the aqueous cleavage of the Si-C bond of Si(OSiH3)(OH)2-CH3 (a cluster model of a low-k organosilicate) by H3PO4, 3 further explicit waters, etchant at 1 mol/L, direct path with no adduct | ωB97M-V/C-PCM//B3LYP-D4 (remark: this method missed its lab check; a lower path may exist) | ΔG‡ at 25 °C (maximum rise in G from the reactants or any prior minimum) 182.8 kJ/mol | log10 of the pseudo-first-order Eyring rate constant per bond in s⁻¹ at 25 °C and 1 mol/L etchant -19.2
the reaction Ru(C6H6)(chd)* → Ru(chd)* + C6H6* on Ru(0001) precovered with 7.5 CO per nm², 1.59 nm² cell, chd: 1,3-cyclohexadiene | r2SCAN+rVV10//rev-vdW-DF2 (remark: the same calculation in rev-vdW-DF2 missed its lab check on clean surfaces' barriers; the path may rise further; any barrier to entering the layer is left out; only an estimate, as no saddle converged) | E_a,app (from the gas-phase reactant) -1.44 eV
ordered Hf0.5Zr0.5O2 (Pc), La_Zr defect, M_tot = 1 μ_B at q = 0, M_tot = 0 μ_B at q = -1 | HISS (remark: the same atoms are lower as another defect; such values missed their lab check) | E_em for electron capture at q = 0 (vertical, if radiative) 3.58 eV
CH3CH2OH* dissociation to CH3CH2O* + H* on CO/Ir(111) with 7.8 CO species/nm², supercell area of 1.03 nm² | optB88-vdW//rev-vdW-DF2 (remark: not checked against measurements; the layer rearranges into a higher form than its reference, and a lower one may exist) | reaction energy E_rxn, non-interacting separate adsorbates 0.21 eV
gaseous NiCp(allyl), name: (allyl)(cyclopentadienyl)nickel | binary-encounter-Bethe (BEB) theory on G0W0 levels//ωB97X-D3(BJ) (remark: not checked against measurements) | total cross section for ionization by electron impact at 50 eV 22.7 Å² | total cross section for ionization by electron impact at 70 eV 24.3 Å² | total cross section for ionization by electron impact at 100 eV 24.1 Å² | total cross section for ionization by electron impact at 200 eV 19.9 Å² | total cross section for ionization by electron impact at 500 eV 12.3 Å² | total cross section for ionization by electron impact at 1000 eV 7.65 Å²
a C dangling bond (backed by three Si, a C adatom over a second-layer C) near the interface of nitrided SiO2 on the polar faces of 4H-SiC, 0.5 Å into the amorphous SiO2 from interface 1, the Si face, (0001), of 4H-SiC against nitrided SiO2, total charge 0, reaction: C-H → bare C + H in a nearby bond | HISS (remark: one path at one site in one model; more than one step, with one saddle converged; a lower spin state wasn't relaxed; the same calculation in HSE06 missed its lab check) | activation energy of the forward reaction 5.76 eV
orthorhombic ordered Mg0.5Zn0.5O (Pmc2_1), Ni_Mg defect, chemically ordered alloy | HSE06 | nearest-neighbor Ni-O distance (charge state +1) 1.86 angstrom | off-center displacement of Ni (charge state +1) 0.01 angstrom | nearest-neighbor Ni-O distance (charge state 0) 1.97 angstrom | off-center displacement of Ni (charge state 0) 0.05 angstrom
wurtzite Al0.67Sc0.33N(0001) film sandwiched between two Pt(111) electrodes under short-circuit boundary conditions, 8 cation planes thick, ordered alloy with zigzag chains of the rarer cation, fcc Pt strained to fit the film, abrupt single-domain model, polarized from bottom to top, with one added N atom in the layer of cation plane 4 from the bottom, one per 55 Å², neutral cell | PBEsol on r2SCAN+rVV10 geometries (remark: not checked against measurements) | formation energy of the added N, relative to N2 at 0 K, uncorrected 2.91 eV
amorphous GaZnO_x (Ga/Zn = 1/2), Ga atom (bonded to 4 O; 3.33 Å from the defect) at interstitial H (charge -1; as a hydroxyl; nearest metals Zn at 2.4 Å, Zn at 2.6 Å, Zn at 2.6 Å, Zn at 2.6 Å and Zn at 2.7 Å) | LAK on r2SCAN geometries (remark: such values missed their lab check; a learned potential made the glass; metals trap two of the electrons, and in HSE06 such forms are almost never as stable as charge +1; includes a lasting rearrangement of the glass) | ⁷¹Ga C_Q 11.8 MHz
bare Rh(111), C atom (in CH2O; bonded to 2 H and O, and to Rh of the surface) of the adsorbed product of the step OMe* → H2C=O* + H* (earlier: OMe is adsorbed alone), coverage 1.01 per nm² | r2SCAN ΔSCF on r2SCAN+rVV10 geometries (remark: the product may have lower forms) | C 1s core-level binding energy (CLBE, Fermi-level reference, aligned to one measured peak) 284.43 eV
reaction H2* + Cl* → HCl* + H* on Al-terminated Al3Ti(110) precovered with 11.4 Cl per nm², supercell area of 1.4 nm² | rev-vdW-DF2 (remark: not checked against measurements; the surface itself rearranges; an adsorbed state may be short-lived; the layer rearranges into a lower form than its reference; the layer has a lower arrangement that the search missed; may include a further rebuilding of the surface) | reaction energy E_rxn, non-interacting separate adsorbates 0.24 eV
zincblende ZnS(110) surface with one H2S adsorbed per surface Zn atom and 1/3 of the molecules dissociated to SH + H, band of the wag of SH2 bonded to Zn (the highest in wavenumber of 3 such; one mode per cell) at the reacting site after the step S-H* + MoO2Cl2 → S-MoO2Cl* + HCl, 1.2 nm² surface cell | r2SCAN+rVV10 (remark: the product may have lower forms) | ω_harm 611 cm⁻¹ | harmonic band position after H → D exchange 444 cm⁻¹
amorphous Ga-Zn oxide (Ga:Zn = 5:1), Zn atom (bonded to 4 O; 2.83 Å from the defect) at an O vacancy (charge +2; the missing O was bonded to 2 Ga and 1 Zn; nearest metals Ga at 1.6 Å, Ga at 2.4 Å, Zn at 2.8 Å, Ga at 3.4 Å and Ga at 3.6 Å) | HSE06 on r2SCAN geometries (remark: such values missed their lab check; a learned potential made the glass) | ⁶⁷Zn NMR quadrupolar coupling parameter C_Q 30.0 MHz
amorphous SiO2 with 1.4 free OH per nm², reaction Si(SCH3)* + CH3SH(g) → Si(SCH3)2* + H* (on O) at a top Si atom (originally bonded to 4 O), 1.45 nm² cell | rev-vdW-DF2//r2SCAN+rVV10 (remark: not checked against measurements; a state may be metastable; another Si also takes a fifth neighbour, which the equation doesn't show; one patch of a glass that a learned potential made; the site is in a strained three-membered ring; the surface is metastable, as it has a lower form) | reaction energy ΔE for taking up the ligand -0.29 eV
Ti3AlC(001)/a-HfO2/Ti3AlC(001) stack, Al on Hf's site (2.9 Å into the amorphous HfO2 from the electrode's outer plane; nearest its centre are Al at 0.0 Å, O at 1.7 Å and O at 1.8 Å) in a stack | PBEsol on r2SCAN geometries (remark: atoms' shifts narrowly missed their lab check; one small model of the interface; includes a wider rearrangement of the stack; the stack's own moments are left out) | O 1s ΔBE due to the defect (initial state, single atom, r = 3.1 Å from the defect centre) -0.47 eV | O 1s ΔBE due to the defect (initial state, single atom, r = 3.2 Å from the defect centre) 0.12 eV | Al 2p ΔBE due to the defect (initial state, single atom, r = 3.2 Å from the defect centre) 0.68 eV | Hf 4f ΔBE due to the defect (initial state, single atom, r = 3.3 Å from the defect centre) 0.18 eV | Ti 2p ΔBE due to the defect (initial state, single atom, r = 3.4 Å from the defect centre) -0.10 eV | defect-induced initial-state O 1s binding-energy shift averaged over 2 atoms 3.4 Å from the defect center 0.10 eV
Ni(CH2CHCH2)2 on Ni/Si-terminated NiSi(111) with 1.7 preadsorbed CH2CHCH2 per nm², supercell area of 1.16 nm² | r2SCAN+rVV10//rev-vdW-DF2 (remark: the same calculation in rev-vdW-DF2 missed its lab check on clean surfaces; the layer rearranges into a higher form than its reference, and a lower one may exist) | E_ads (negative if bound) -2.37 eV
cubic V (vanadium) (Im-3m), Cl–vacancy complex, vacancies in thermal equilibrium, Cl2 partial pressure of 1 bar, neglecting compound formation | PBEsol on rescaled r2SCAN geometries (remark: not checked against measurements; run without spin, though r2SCAN would give the crystal moments) | base-10 logarithm of the solid solubility of chlorine at 100 °C in atoms per matrix atom -13.7 | base-10 logarithm of the solid solubility of chlorine at 400 °C in atoms per matrix atom -9.0 | base-10 logarithm of the solid solubility of chlorine at 800 °C in atoms per matrix atom -6.8
Al(C2H5)3 adsorbed on Al/Co-terminated CoAl(110) precovered with 17.6 Co per nm², 0.91 nm² cell | RPBE//rev-vdW-DF2 (remark: the same calculation in rev-vdW-DF2 missed its lab check on clean surfaces; may include the slab's own magnetism; an adsorbed state may be short-lived; it may split as it lands) | E_ads (negative if bound) -0.14 eV
interstitial Cu near the interface of amorphous Al2O3 on amorphous InGa3Zn2O8, 1.0 Å into the amorphous InGa3Zn2O8 from interface 2, bonded to 4 O at charge +3, bonded to 2 O at charge +1, Fermi level at the VBM of amorphous InGa3Zn2O8, against fcc Cu | r2SCAN (remark: one site in one model; includes a wider rearrangement of the stack; not checked against measurements) | E_f (q = +1) -0.66 eV
wurtzite gallium(III) nitride (P6_3mc), Fe_i defect, +3 charge state with 5 unpaired e⁻ | r2SCAN | Fe-N bond length (3 nearest N atoms) 1.94 angstrom | Fe–N bond-stretching stiffness for each of the 3 N atoms closest to Fe 8.9 eV/Å² | Fe-Ga bond length (3 nearest Ga atoms) 2.43 angstrom | Fe–Ga bond-stretching stiffness for each of the 3 Ga atoms closest to Fe 7.5 eV/Å² | 4th to 6th shortest Fe–Ga interatomic distance 2.53 angstrom | Fe–Ga stretching force constant for the 4th to 6th nearest Ga atoms 6.0 eV/Å²
gas-phase protolysis MgCp2 + N2H4 → Mg(NH2NH)Cp + CpH | transition-state theory with Eckart tunneling on r2SCAN-D4//ωB97X-D3(BJ) (remark: the same calculation in ωB97M-V missed its lab check on rates) | log10 rate constant (cm3 molecule-1 s-1, 100 °C, high-P limit) -21.2 | log10 rate constant (cm3 molecule-1 s-1, 200 °C, high-P limit) -19.6 | log10 rate constant (cm3 molecule-1 s-1, 300 °C, high-P limit) -18.5 | log10 rate constant (cm3 molecule-1 s-1, 400 °C, high-P limit) -17.7
SiMe3(NMe2) adsorbed on Ge(100)-(2×1), with one SH and one H on each dimer, and every SH on the same side of the row, coverage 0.78 per nm², reacted: SiC5H16N (with H from the surface, unbound) | rev-vdW-DF2//r2SCAN+rVV10 (remark: not checked against measurements; other products may be lower) | reaction energy for chemisorption from the gas, with reaction at the surface (negative = exothermic) -0.77 eV
4H-silicon carbide (P6_3mc), Sc_Si-Be_Si, ground-state structure at each charge state q | HSE06 (remark: not checked against measurements) | V_rel (q = 0) 6.8 Å3 | strain derivative of the formation energy in charge state 0 under tensile biaxial strain in the (001) plane -154 meV/% | strain derivative of the defect formation energy for uniaxial stress along [100] (tensile strain positive), charge state 0, minimum over defect orientations -134 meV/% | dE_f/dε for uniaxial stress ∥ [100] (ε > 0 in tension, q = 0, max. over orientations) 79 meV/%
amorphous indium gallium zinc oxide with an atomic ratio of In:Ga:Zn = 2:1:2, O atom (bonded to 2 In and 2 Zn; 3.38 Å from the defect) at an O vacancy holding two H (charge 0; as two H on metals; the missing O was bonded to 3 In and 1 Zn; nearest metals In at 2.0 Å, Zn at 2.1 Å, In at 2.2 Å, In at 2.3 Å and Zn at 3.6 Å) | HSE06 on r2SCAN geometries (remark: such values missed their lab check; a learned potential made the glass; the sign means little, as η is near 1) | ¹⁷O quadrupole coupling C_Q (eQV_zz/h) 2.28 MHz